Within hybrid DFT (HSE06), Co on B's site in BN (F-43m) (charge -1, spin 3/2, about Td symmetry, nucleus: B with 4 N at 1.56 to 1.57 Å, 3.61 Å from the atom with the most spin, mean of 6 alike) is found to have a quadrupole coupling eQVzz/h of ¹¹B of -0.17 MHz and a net spin on the atom (in its Voronoi cell) of 0.000 electrons.